Simulation summary

Crystal; Space group; Theory; Remark; Result
C16H15ClN2O2S; P-1, No. 2; r²SCAN+rVV10 shifted to the HSE06 gap; -; "n (λ = 589 nm, E at 53° to c) 1.70; real part of the refractive index at 589 nm with the electric field 36° off the b axis 1.97; refractive index at 589 nm in a direction 37° from the a axis 2.02"
ErPd2Si; Pnma, No. 62; r2SCAN meta-GGA; -; "second-order elastic constant C44 47.4 GPa; second-order elastic constant C55 66.1 GPa; second-order elastic constant C66 57.0 GPa"
K2CrCl5·H2O; Pnma; r²SCAN+U; -; "second-order elastic constant C44 12.7 GPa; second-order elastic constant C55 10.5 GPa; second-order elastic constant C66 11.6 GPa"
CaAgSn; P-6m2, No. 187; r2SCAN meta-GGA; -; "ε2 at 3 eV excluding the intraband (Drude) term 8.5; ε2 at 5 eV excluding the intraband (Drude) term 5.9"
C10H4F2; P2_1/c, No. 14; r²SCAN+rVV10; -; "second-order elastic constant C44 6.5 GPa; second-order elastic constant C55 3.4 GPa; second-order elastic constant C66 8.0 GPa; second-order elastic constant C15 -0.2 GPa; second-order elastic constant C25 -0.3 GPa; second-order elastic constant C35 0.8 GPa"
Cd4Te2SeS; I-42m, No. 121; r²SCAN+rVV10; -; "avg. Bader vol. (Cd) 22.9 Å3; avg. Bader vol. (Te) 42.9 Å3; avg. Bader vol. (Se) 35.4 Å3; avg. Bader vol. (S) 30.8 Å3"
LaPd5Al2; Immm, No. 71; r2SCAN meta-GGA; -; "lanthanum 5d occupation number per atom 1.9; band center ε_5d − EF of occupied La states -2.63 eV; lanthanum 4f occupation number per atom 0.2; band center ε_4f − EF of occupied La states -2.28 eV; palladium 4d occupation number per atom 9.3; band center ε_4d − EF of occupied Pd states -3.37 eV"
BaZnS2; Pnma, No. 62; r²SCAN+rVV10; -; average volume per atom 24.4 Å3/atom
YCu4; I4/mmm, No. 139; r2SCAN meta-GGA; -; "reflectance at a wavelength of 450 nm 43 %; reflectance at a wavelength of 550 nm 53 %; reflectance at a wavelength of 633 nm 68 %; reflectance at a wavelength of 650 nm 71 %"
HfNbGa; P4/nmm, No. 129; r2SCAN meta-GGA; elastically unstable; "second-order elastic constant C11 156 GPa; second-order elastic constant C12 170 GPa; second-order elastic constant C13 86.7 GPa; second-order elastic constant C33 300 GPa; second-order elastic constant C44 77.2 GPa; second-order elastic constant C66 122 GPa"
La3YCu2O8; P4mm; r²SCAN+U; -; average volume per atom 13.8 Å3/atom
Ta5Nb4V; P4/mmm, No. 123; r2SCAN meta-GGA; -; "average Bader charge of Ta -0.13 e; average Bader charge of Nb 0.09 e; average Bader charge of V 0.29 e"
YMnIrSi2; I-4m2, No. 119; r2SCAN meta-GGA; -; "yttrium 4d occupation number per atom 2.2; band center ε_4d − EF of occupied Y states -2.97 eV; manganese 3d occupation number per atom 5.7; band center ε_3d − EF of occupied Mn states -3.03 eV; iridium 5d occupation number per atom 8.1; band center ε_5d − EF of occupied Ir states -3.62 eV"
Y3Mg2RhIr2Zn; Amm2, No. 38; r2SCAN meta-GGA; -; "rigidity modulus 38.7 GPa; E 103 GPa; Poisson ratio (ν) 0.33; mass density 8.06 g/cm^3; incompressibility K 101 GPa; universal anisotropy index A^U 0.49"
HgSc(CO3)2; P-1, No. 2; r2SCAN meta-GGA; -; "effective mass of holes at 9° to the a-axis 1.9 m_e; mh* (8° from b) 4.9 m_e; hole mass 9° off the ab-plane normal 24 m_e"
MnNi4Pt; F-43m, No. 216; r2SCAN meta-GGA; -; calculated band gap Eg 0.00 eV